{"compound": "the reaction CHC* + O* → C2* + OH* on Mo(111)", "method": "rev-vdW-DF2", "remark": "not checked against measurements", "surface reaction energy ΔE, each adsorbate in its own cell [eV]": 0.32}
{"compound": "the reaction Me-amd* → CH3NC(CH3)NCH2* + H* on Ru(10-11)", "system": "Me-amd: N,N'-dimethylacetamidinate", "method": "rev-vdW-DF2", "remark": "not checked against measurements", "surface reaction energy ΔE, each adsorbate in its own cell [eV]": -0.33}